DFT results

Crystal; Symmetry; Case; Theory; Remark; Result
Mg2Cu3Ge; R-3m, no. 166; substitutional silicon on the germanium site, 1 out of 4; vdW-DF-cx; doubtful: it includes the strain energy of another functional's geometry; substitution energy E_sub -0.33 eV
Y2CuTe; P21/m; Cd substituting for Cu, 1 in 8; PET-OMat-S (machine-learned potential); -; substitution energy E_sub -0.07 eV
ScRhGe; Pnma, no. 62; substitutional yttrium on the scandium site, 1 out of 8; vdW-DF3-opt2; -; electronic DOS in a window of about ±0.4 eV centered on the Fermi energy 0.507 states/eV per atom
La8Bi2As3PTe2; C2/m, no. 12; -; HSE12s; -; volume per atom 31.9 Å³ per atom
Ag8In; I4/mmm, no. 139; (0 0 1) facet, 6.2 Å thick film; PBEsol; -; work function 4.40 eV
ordered HgS0.75Se0.25; P3m1, no. 156; substitutional tellurium on the selenium site (site 2 of 2), 1 out of 6; SevenNet-0 (machine-learned potential); -; substitution energy E_sub 0.16 eV
Ni3In; P63/mmc, no. 194; substitutional bismuth on the nickel site, 1 out of 18; r²SCAN; -; substitution energy E_sub 1.71 eV
NbTi3O8; Immm; neutral O vacancy (site 2 of 3), 36-atom cell; GFN1-xTB (tight binding); -; electronic DOS in a window of about ±0.4 eV centered on the Fermi energy 0.737 states/eV per atom
Li2MnBr4; Cmmm; Cd substituting for Li, 1 in 8; LDA; doubtful: it includes the strain energy of another functional's geometry; substitution energy E_sub 3.74 eV
FeCo4Pd3Pt2; Pmmm, no. 47; -; PBEsol+DMFT; -; "long-time d-shell moment in the paramagnet (maximum over sites) 2.798 Bohr magnetons; largest instantaneous d-shell magnetic moment 2.948 Bohr magnetons"
Ag2CuIn4; C2/m, no. 12; (1 1 0) facet, 12.2 Å thick film; BEEF-vdW; -; work function 4.20 eV
Zr3S2Se4; -; neutral vacant zirconium site (next to 4 S and 2 Se) in a sheet, 27-site supercell; rev-vdW-DF2; doubtful; ionization potential (IP) 6.36 eV
CaZn4Si3; P4/mmm; neutral Si interstitial, 32-atom cell, from the pure elements; HSE06; doubtful: it includes the strain energy of another functional's geometry; ΔEf 2.95 eV
MgZn2N2; P-3m1, no. 164; -; HSE06; -; volume per atom 10.9 Å³ per atom
cubic cadmium telluride; -; substitutional niobium on the cadmium site, 12.5% Nb substitution; r²SCAN; -; "cell spin magnetic moment 2.926 Bohr magnetons; maximum local spin moment 1.978 Bohr magnetons"
Al2BP2As; P3m1, no. 156; (11-20) facet, 9.2 Å thick film; PBEsol+D3(BJ); -; EA 4.50 eV
MgFe2; Fd-3m, no. 227; substitutional copper on the magnesium site, 1 out of 8; AM05; -; "electronic DOS in a window of about ±0.4 eV centered on the Fermi energy 0.998 states/eV per atom; spin polarisation near the Fermi level -20.65 %; cell spin magnetic moment 26.47 Bohr magnetons; maximum local spin moment 1.701 Bohr magnetons"
Fe2Rh6B; Fm-3m; (111) surface, 13.4 Å film; r²SCAN; -; net spin moment 1.01 μB/atom
Pd4Cu5; I4/mmm, no. 139; (1 1 0) facet, 11.3 Å thick film; r2SCAN+D3(BJ); -; surface formation energy 2.22 J/m²
In6GaP4As3; P1; neutral In vacancy (site 1 of 6), 28-atom cell; PBEsol; -; computed HOMO-LUMO energy gap ΔEHL 0.000 eV
dicalcium aluminate; Ima2, no. 46; substitutional palladium on the calcium site, 1 out of 8; PBEsol+U; -; "cell spin magnetic moment 2 Bohr magnetons; maximum local spin moment 1.218 Bohr magnetons"
Mn5Al8; R3m, no. 160; substitutional nickel on the manganese site (next to 8 Al and 4 Mn), 1 out of 10; PBEsol; -; substitution energy E_sub -0.36 eV
MgCdZn2Se2S2; Cm, no. 8; -; PBEsol; -; "average distance from S to its 4 nearest neighbors 2.417 angstrom; average distance from Se to its 4 nearest neighbors 2.517 angstrom"
cobalt; -; film, in (0001) orientation,, approx. thickness 10 Å, Ir instead of the outermost Co; HISS; -; computed band gap Eg 0.00 eV